Hf4 N2 Ni1 (Cmcm) by r²SCAN → colour CIELAB (L*) 72, colour CIELAB (a*) 0.00, colour CIELAB (b*) 2, colour CIELAB (C*) 2